Calculated properties

- Sc₄RuCuAgGa (R3̄m), 2/2 SL: r2SCAN meta-GGA DOS within ~0.4 eV of E_F 0.566 states/eV per atom
- Hf₃Zr₃MnInBi (P6̄), 1/1 SL: v2-sregTM DOS within ~0.4 eV of E_F 0.972 states/eV per atom